DFT results

## InCr(BO3)2 (R-3, no. 148)
r²SCAN+U results
electrons per atom (filled shells, B 2p): 1.0
band centre from the valence band top (filled shells, B 2p): -5.29 eV
electrons per atom (filled shells, O 2p): 4.9
band centre from the valence band top (filled shells, O 2p): -3.66 eV

## Nb5O9 (P-1, no. 2)
r²SCAN results
resistivity times mean free path along worst axis: 126 ×10⁻¹⁶ Ω m²
spin polarisation of current: 66 %

## NaVI4 (P-1, no. 2)
r²SCAN+U+rVV10 results
quadrupole coupling size (V): 8.46 MHz
highest NQR line (V): 1.78 MHz

## Ca2(SO4)2·H2O (C2)
r²SCAN results
calculated band gap: 6.67 eV

## FeRu3Si2 (P4/mmm, no. 123)
r²SCAN results
colour CIELAB (L*): 76
colour CIELAB (a*): -2
colour CIELAB (b*): 2
colour CIELAB (C*): 3

## CrMnCoSi (F-43m, no. 216)
r²SCAN results
interband ε2 (0.5 eV): 16
interband ε2 (0.75 eV): 17
interband ε2 (1 eV): 14
interband ε2 (1.25 eV): 13
interband ε2 (1.5 eV): 17
interband ε2 (2 eV): 13

## Ba4CaB3N6 (Im-3m, no. 229)
r²SCAN results
energy of formation: -1.16 eV/atom

## Tl4ZnBr6 (P4/mnc, no. 128)
r²SCAN+rVV10 results
band centre from the valence band top (filled shells, Br 4p): -1.82 eV

## CsMgH3 (R-3m, no. 166)
r²SCAN results
electron density of states mass: 0.40 m_e
effective density of conduction states at 300 K: 6.4e+18 per cm³
distance to the next conduction band: 1.51 eV
hole mass: 1.3 m_e
hole density of states mass: 3.4 m_e
effective density of valence states at 300 K: 1.6e+20 per cm³

## TiCoIr6 (P4/mmm, no. 123), Ir-193 Moessbauer spectrometry
r²SCAN results
mean isomer shift against Ir metal: 0.57 mm/s

## Rb3NiO2 (P41212)
HSE results
sizes of the largest moments within atomic spheres (Ni): 0.91 μB

## Ba3RhBi (Pm-3m, no. 221)
r²SCAN+rVV10 results
electrons per atom (filled shells, Bi 6p): 4.7
band centre from the Fermi level (filled shells, Bi 6p): -1.41 eV

## La3RhAg (Pnma, no. 62)
r²SCAN results
resistivity times mean free path along worst axis: 40.2 ×10⁻¹⁶ Ω m²

## Co2PdPtSi2 (P4mm, no. 99)
r²SCAN results
plasma frequency: 3.95 eV
rms Fermi velocity: 3.43 ×10⁵ m/s
resistivity times mean free path: 11.8 ×10⁻¹⁶ Ω m²
lowest plasma frequency: 3.72 eV
highest plasma frequency: 4.05 eV
resistivity times mean free path along best axis: 10.8 ×10⁻¹⁶ Ω m²

## Rb6Au3O (R-3, no. 148)
r²SCAN results
states at the Fermi level per eV per atom of its element (Au 5d): 0.005
states at the Fermi level per eV per atom of its element (O 2p): 0.11

## InSn2Bi (Pmmn, no. 59)
r²SCAN+rVV10 results
resistivity times mean free path along worst axis: 12.9 ×10⁻¹⁶ Ω m²

## Y2Ti4Ga3C3 (C2/c, no. 15)
r²SCAN results
energy of formation: -0.83 eV/atom

## YScGe (P-62m)
r²SCAN results
mean spins with what they induce (Y): 0.87 μB
mean spins with what they induce (Sc): 1.1 μB

## CaAuIn (P-62m, no. 189)
r²SCAN results
wavelength (dip in reflectance): 740 nm
reflectance (dip in reflectance): 62 %

## AgTaS3 (Pnma, no. 62)
r²SCAN results
nearest neighbours (Ta–S): 2.26 Å
nearest neighbours (Ag–S): 2.45 Å

## Y6Ge2AsS3 (C2/m)
r²SCAN results
absorption of a small sphere in water (400 to 700 nm): 15 μm²/μm³
absorption of a small sphere in water (700 to 1350 nm): 7.0 μm²/μm³

## KLi3Mn4F12 (Im-3)
HSE results
calculated least direct gap: 5.52 eV

## La2Co2O7 (I-4, no. 82)
r²SCAN+U results
quadrupole coupling size (Co): 87.5 MHz
highest NQR line (Co): 18.7 MHz

## AlZr4N2S (P-6m2)
r²SCAN results
colour CIELAB (L*): 78
colour CIELAB (a*): -2
colour CIELAB (b*): 1
colour CIELAB (C*): 2

## BaAg2F8 (I422, no. 97)
r²SCAN + spin-orbit coupling results
valence spin splitting: 0.00 meV
conduction spin splitting: 0.00 meV

## Li3Y2PuTe6 (C2/m, no. 12)
r²SCAN+rVV10 results
net moment: 0.00 μB/atom

## Al(NH3)2I3 (C2/m, no. 12)
r²SCAN+rVV10 results
calculated least direct gap: 3.17 eV
calculated band gap with spin-orbit coupling: 2.68 eV

## AsTeS2 (P1, no. 1)
r²SCAN+rVV10 shifted to the HSE06 gap results
calculated onset above band gap: 0.08 eV
onset of direct absorption at 10 per μm: 1.83 eV
efficiency of an ideal solar cell 0.5 μm thick by direct absorption: 28.7 %

## Zr5Ga3S (P6_3/mcm, no. 193)
r²SCAN results
elastic constant (C11): 244 GPa
elastic constant (C12): 77.0 GPa
elastic constant (C13): 69.3 GPa
elastic constant (C33): 200 GPa
elastic constant (C44): 78.2 GPa

## Mn2NbGa (Fm-3m, no. 225)
r²SCAN results
unscreened plasma energy of free electrons: 4.40 eV
lowest plasmon: 16.59 eV
plasmonic quality −ε1/ε2 at 633 nm: 0.04
sunlight absorbed by an opaque piece: 46 %
daylight through a 10 nm film: 25 %
mean interband ε2 from 800 to 2500 nm: 23

## Pr5C2Cl9 (P-1, no. 2)
r²SCAN results
elastic constant (C24): -1.8 GPa
elastic constant (C25): -0.7 GPa
elastic constant (C26): -2.3 GPa
elastic constant (C34): -8.5 GPa
elastic constant (C35): -2.1 GPa
elastic constant (C36): -0.9 GPa

## Ca2YCu (P4mm, no. 99)
r²SCAN results
log moment slope with log volume: 0.40
hydrostatic bulk modulus: 31.2 GPa